1. α-cristobalite SiO2(101) with 4.9 Si–H per nm², recoil ejection of Si from the surface, silicon at a depth of 2.36 Å from the slab's highest atom, attached through 4 Si–O bonds, recoiling perpendicularly outward, 0 K, 1.63 nm² cell: r2SCAN mean length of its Si-O bonds to the surface (before the kick) 1.62 Å, Bader charge of the kicked Si (before the kick) 3.23 e, mean Bader charge of the O bonded to it (before the kick) -1.62 e